| Crystal | Space group | Functional | Result |
|---|---|---|---|
| B₃N₂As | Imm2 | DFT-r2SCAN | calculated band gap 0.26 eV |
| Cs₄F₂ICl | P4/mnc | SevenNet-l3i5 (machine-learned potential) | shear modulus (Hill average) 3.36 GPa; Young's modulus (Hill average) 9.17 GPa; highest zone-centre vibration of the computed cell 194.8 cm⁻¹; energy relative to the P4/m order 12.68 meV/atom; Poisson's ratio (Hill average) 0.363 |